compound; symmetry; functional; volume [Å³ per atom]
IrPdYb; #74; r2SCAN-L; 18.0